Simulation summary

When a substrate-free HfO2 film 6 cation layers thick, cut parallel to the (101) plane of the tetragonal P42/nmc crystal (indexed on a 3.6 × 3.6 × 5.2 Å cell, bare, doped with 1 Zr for Hf per 45 Å² cell, dopants in the outermost cation layer) is calculated with LDA on r2SCAN+rVV10 geometries (remark: the same calculation in r2SCAN+rVV10 missed its lab check; the doped film is only metastable; the doped film is only metastable with the dopants in the middle), the segregation energy from the film's middle (negative if favorable) is -0.109 eV per Zr.